Calculated properties

orthorhombic Sb2Se3 (space group Pnma), vanadium (V, which isn't a vacancy) on Sb's site, on the 4c site with 5 Se neighbours at a mean 2.84 Å; r2SCAN+rVV10; μ_V in the PAW sphere at defect charge state q = -1 2.55 μ_B